Computed values

crystal, space group, case, functional, theoretical band gap [eV]
La5NiTe2(100) surface, "Pbam, orthorhombic", d_slab = 12.1 Å, GGA-PBEsol, 0.00
HfIrIn(10-10) surface, "P-62m, hexagonal", d_slab = 22.1 Å, HSEsol, 0.00
CuInSn(11-20) surface, "R-3m, rhombohedral", d_slab = 6.7 Å, r²SCAN, 0.00
CaMgCu2P2, P-3m1, -, rMS-RPBEl, 0.00
NbWSnS6, Cm, -, r²SCAN+D3(BJ), 0.00
Cs2Pt3Te4(110) surface, "Fmmm, orthorhombic", d_slab = 12.1 Å, HSE, 0.00
ThIrBi(110) surface, "F-43m, cubic", d_slab = 12.0 Å, HISS, 0.16
MgCu2GeS3Se, "Cm, monoclinic", -, HSE, 1.90
CoAuSn4, -, "slab model of the (10-10) surface, thickness ≈ 8 Å, indexed as {211} in the underlying cubic cell", r²SCAN, 0.00
Mg2ZrTiNi4Bi4, "I-4, tetragonal", -, r²SCAN0, 1.04
Ta3Cd2, "I4/mmm, tetragonal", -, GGA-PBEsol, 0.00
Al3AsSb2(100) surface, "I-4m2, tetragonal", d_slab = 8.5 Å, HSE, 1.32
PbBiPO5, P-1, -, HSE, 4.71
Co2Ge3O8, C2/m, -, HSE12s, 4.38
Ti3C, Immm, "(100) surface, 9.1 Å film", HISS, 0.00
V5GaAl2(100) surface, "I4/mmm, tetragonal", d_slab = 7.3 Å, HSE, 0.00